DFT results

When an Ag-for-Cu substitution (Ag$_{\mathrm{Cu}}$) in SrAu$_4$CuGa$_2$ (R-3m, No. 166) (substituted fraction x = 1/4) is calculated with r²SCAN, the a is 4.422 angstrom, the unit-cell edge length c is 28.07 angstrom, the mean dopant-site bond length (CN = 8) is 2.776 angstrom and the lattice volume change on a per-atom basis is 1.284 %.
We ran GGA-PBEsol on CdZnSeTe (Cm, No. 8) and found that its a is 7.395 angstrom, its lattice parameter b is 4.275 angstrom, its unit-cell edge length c is 14.41 angstrom, its theoretical density is 5.688 g cm⁻³, its average distance from each atom to its closest neighbor is 2.590 angstrom and its mean Zn–neighbor distance (4 nearest neighbors) is 2.550 angstrom.
When Ni substituting for V in A15 V3Pd (Pm-3n) (1 in 24) is calculated with r²SCAN, the a is 4.769 angstrom, the mean dopant-site bond length (CN = 14) is 2.760 angstrom and the lattice volume change on a per-atom basis is -0.732 %.
When CdZn$_2$STe$_2$ (C222, No. 21) is calculated with r²SCAN, the a is 4.224 angstrom, the lattice parameter b is 7.236 angstrom and the unit-cell edge length c is 9.705 angstrom.
We ran r²SCAN on a Tl-for-In substitution (Tl$_{\mathrm{In}}$) in Mn$_2$InTaO$_6$ (R3, No. 146) (substituted fraction x = 1/4) and found that its a is 5.379 angstrom, its unit-cell edge length c is 14.26 angstrom, its mean dopant-site bond length (CN = 6) is 2.264 angstrom and its lattice volume change on a per-atom basis is 0.871 %.
We ran r²SCAN on a 2D form of LiZnCl$_3$ and found that its a is 3.673 angstrom, its lattice parameter b is 6.160 angstrom and its distance between the outermost atomic planes is 7.640 angstrom.
We ran r²SCAN on a N-for-C substitution (N$_{\mathrm{C}}$) in Ni$_3$C (nickel carbide) (R-3c, No. 167) (substituted fraction x = 1/8) and found that its a is 4.555 angstrom, its unit-cell edge length c is 12.81 angstrom, its mean dopant-site bond length (CN = 6) is 1.864 angstrom and its lattice volume change on a per-atom basis is 0.108 %.
When anti-K2NiF4-type Sr$_4$Sb$_2$O is calculated with r²SCAN, the a is 4.988 angstrom, the unit-cell edge length c is 17.32 angstrom, the theoretical density is 4.701 g cm⁻³, the average distance from each atom to its closest neighbor is 2.861 angstrom and the mean Sb–neighbor distance (9 nearest neighbors) is 3.493 angstrom.
When CoPdAs$_6$ (C2/m, No. 12) is calculated with GGA-PBEsol, the a is 11.78 angstrom, the lattice parameter b is 8.360 angstrom, the unit-cell edge length c is 8.397 angstrom, the theoretical density is 6.926 g cm⁻³, the average distance from each atom to its closest neighbor is 2.359 angstrom and the angle β between the conventional lattice vectors a and c is 134.5 °.
When C substituting for Si in Sc4Si3 (I-43d) (1 in 12) is calculated with r²SCAN, the a is 8.122 angstrom, the mean dopant-site bond length (CN = 8) is 2.673 angstrom and the lattice volume change on a per-atom basis is -2.418 %.
When Ti2MoAu (P4/mmm) is calculated with r²SCAN, the a is 3.227 angstrom and the unit-cell edge length c is 6.239 angstrom.
We ran r²SCAN on a Cl-for-S substitution (Cl$_{\mathrm{S}}$) (8-fold site) in CsCu$_4$S$_3$ (P4/mmm, No. 123) (16.7% Cl doping) and found that its a is 3.989 angstrom, its unit-cell edge length c is 9.947 angstrom, its mean dopant-site bond length (CN = 8) is 2.757 angstrom and its lattice volume change on a per-atom basis is 4.943 %.